Calculated properties

We ran ωB97M-V//ωB97X-D3(BJ) on the gas-phase ion-pair formation e⁻ + Se(NMe2) → Se⁻ + NMe2⁺ (rearranged) + e⁻ (remark: not checked against measurements) and found that its thermodynamic threshold (T = 0 K) is 6.22 eV. When the gas-phase dissociative electron attachment e⁻ + PtMe3(NH2) → PtMe3 + NH2⁻ is calculated with B2GP-PLYP-D3(BJ)//ωB97X-D3(BJ) (remark: not checked against measurements), the thermodynamic threshold (T = 0 K) is 1.99 eV. We ran ωB97M-V//ωB97X-D3(BJ) on the gas-phase dissociative ionization e⁻ + MnCp(CO)2(NCMe) → Mn(CO)2(NCMe)⁺ (rearranged) + Cp + 2 e⁻ (NCMe: acetonitrile) (remark: not checked against measurements; the double hybrid and the other functionals disagree) and found that its thermodynamic threshold (T = 0 K) is 9.02 eV. We ran ωB97M-V//ωB97X-D3(BJ) on the gas-phase dissociative ionization e⁻ + WCl5(OtBu) → WCl5⁺ + OtBu + 2 e⁻ (remark: not checked against measurements) and found that its thermodynamic threshold (T = 0 K) is 11.63 eV. We ran CCSD(T)//ωB97X-D3(BJ) on the gas-phase dissociative ionization e⁻ + MoO2(NEtMe) → MoO2⁺ + NEtMe + 2 e⁻ (remark: not checked against measurements; some of this molecule's thresholds have a large triples correction) and found that its thermodynamic threshold (T = 0 K) is 12.52 eV. We ran CCSD(T)//ωB97X-D3(BJ) on the gas-phase ion-pair formation e⁻ + SeCl(SMe) → SeCl⁻ + SMe⁺ (rearranged) + e⁻ (remark: not checked against measurements) and found that its thermodynamic threshold (T = 0 K) is 7.86 eV. We ran CCSD(T)//ωB97X-D3(BJ) on the gas-phase ion-pair formation e⁻ + MoCpMe(CO) → MoMe(CO)⁺ + Cp⁻ + e⁻ (remark: not checked against measurements; some of this molecule's thresholds have a large triples correction; a ground state's spin is unsure) and found that its thermodynamic threshold (T = 0 K) is 9.17 eV. We ran CCSD(T)//ωB97X-D3(BJ) on the gas-phase dissociative electron attachment e⁻ + Hf(NMe2)(OEt) → Hf(NMe2) + OEt⁻ (remark: not checked against measurements) and found that its thermodynamic threshold (T = 0 K) is 3.63 eV. When the gas-phase dissociative electron attachment e⁻ + AlCl2(OtBu) → AlCl(OtBu)⁻ + Cl is calculated with CCSD(T)//ωB97X-D3(BJ) (remark: not checked against measurements), the thermodynamic threshold (T = 0 K) is 3.08 eV. We ran B2GP-PLYP-D3(BJ)//ωB97X-D3(BJ) on the gas-phase dissociative electron attachment e⁻ + Ti(OMe)3(OSiMe3) → Ti(OMe)2(OSiMe3)⁻ + OCH3 (remark: not checked against measurements) and found that its thermodynamic threshold (T = 0 K) is 4.03 eV. We ran r2SCAN-D4//ωB97X-D3(BJ) on the gas-phase dissociative electron attachment e⁻ + ZrPh(OMe)3 → Zr(OMe)3⁻ + Ph (remark: not checked against measurements) and found that its thermodynamic threshold (T = 0 K) is 3.08 eV. We ran PBE0-D3(BJ)//ωB97X-D3(BJ) on the gas-phase ion-pair formation e⁻ + TiCl4(py) → TiCl4⁻ + pyridine⁺ + e⁻ (py: pyridine) (remark: not checked against measurements) and found that its thermodynamic threshold (T = 0 K) is 6.78 eV.